Simulation summary

[r²SCAN] InGaZnO4 (amorphous), O atom (bonded to 2 In and 1 Ga; 2.88 Å from the defect) at an O vacancy holding one H (charge -1; as H on metal; the missing O was bonded to 3 In and 1 Ga; nearest metals In at 1.6 Å, In at 1.8 Å, In at 2.2 Å, Zn at 3.5 Å and Ga at 3.6 Å) (remark: not checked against measurements; a learned potential made the glass; metals trap two of the electrons, and in HSE06 such forms are almost never as stable as charge +1; without the cell's charged background, about 0.2 eV higher per unit of positive charge; with the core hole its sign may differ): initial-state contribution to the O 1s binding energy shift from the average over O atoms in the defect-free film = -0.57 eV, O 1s binding energy shift in the initial-state approximation, relative to the same atom without the defect = 0.00 eV
[r²SCAN] amorphous In-Ga-Zn oxide (In:Ga:Zn = 1:1:2), O atom (bonded to 1 In and 3 Zn; 3.73 Å from the defect) at an O vacancy (charge 0; the missing O was bonded to 1 In and 3 Zn; nearest metals In at 1.6 Å, Zn at 1.8 Å, Zn at 2.3 Å, Zn at 2.4 Å and Ga at 3.6 Å) (remark: not checked against measurements; a learned potential made the glass; with the core hole its sign may differ): initial-state contribution to the O 1s binding energy shift from the average over O atoms in the defect-free film = 0.22 eV, O 1s binding energy shift in the initial-state approximation, relative to the same atom without the defect = 0.19 eV
[r²SCAN] amorphous 4:1:1 indium-gallium-zinc oxide, O atom (bonded to 3 In; 3.08 Å from the defect) at interstitial H (charge +1; as a hydroxyl; nearest metals In at 2.7 Å, In at 2.8 Å, In at 2.9 Å, In at 3.0 Å and In at 3.1 Å) (remark: not checked against measurements; a learned potential made the glass; includes a lasting rearrangement of the glass; without the cell's charged background, about 0.2 eV higher per unit of positive charge; with the core hole its sign may differ): initial-state contribution to the O 1s binding energy shift from the average over O atoms in the defect-free film = -0.57 eV, O 1s binding energy shift in the initial-state approximation, relative to the same atom without the defect = -0.13 eV
[r²SCAN] amorphous 1:2:1 indium-gallium-zinc oxide, O atom (bonded to 2 In and 2 Ga; 3.74 Å from the defect) at an O vacancy holding one H (charge +1; as H on metal; the missing O was bonded to 1 In, 1 Ga and 1 Zn; nearest metals Ga at 1.7 Å, Zn at 1.9 Å, In at 2.9 Å, Zn at 3.5 Å and Ga at 3.5 Å) (remark: not checked against measurements; a learned potential made the glass; includes a lasting rearrangement of the glass; without the cell's charged background, about 0.2 eV higher per unit of positive charge; with the core hole its sign may differ): initial-state contribution to the O 1s binding energy shift from the average over O atoms in the defect-free film = 0.18 eV, O 1s binding energy shift in the initial-state approximation, relative to the same atom without the defect = 0.18 eV
[r²SCAN] amorphous In-Ga-Zn oxide (In:Ga:Zn = 3:1:1), O atom (bonded to 4 In; 3.17 Å from the defect) at an O vacancy (charge 0; the missing O was bonded to 2 In, 1 Ga and 1 Zn; nearest metals In at 1.4 Å, Ga at 1.7 Å, Zn at 2.5 Å, In at 2.5 Å and In at 3.7 Å) (remark: not checked against measurements; a learned potential made the glass; with the core hole its sign may differ): initial-state contribution to the O 1s binding energy shift from the average over O atoms in the defect-free film = -0.22 eV, O 1s binding energy shift in the initial-state approximation, relative to the same atom without the defect = -0.04 eV
[r²SCAN] amorphous 1:1:4 indium-gallium-zinc oxide, O atom (bonded to 4 Zn; 3.17 Å from the defect) at an O vacancy holding two H (charge 0; as two H on metals; the missing O was bonded to 1 Ga and 2 Zn; nearest metals Zn at 1.8 Å, Zn at 1.9 Å, Ga at 2.4 Å, Zn at 3.3 Å and Ga at 3.3 Å) (remark: not checked against measurements; a learned potential made the glass; with the core hole its sign may differ): initial-state contribution to the O 1s binding energy shift from the average over O atoms in the defect-free film = -0.14 eV, O 1s binding energy shift in the initial-state approximation, relative to the same atom without the defect = 0.19 eV